Calculated properties

| Compound | Symmetry | Theory | Remark | Enthalpy of mixing ΔH_mix from the Pm-3m end members SrTiO3 and SrRuO3 [meV/atom] |
|---|---|---|---|---|
| cubic strontium titanium ruthenium oxide (Sr2TiRuO6) | Fm-3m | SCAN | doubtful: it includes the strain energy of another functional's geometry | -25.66 |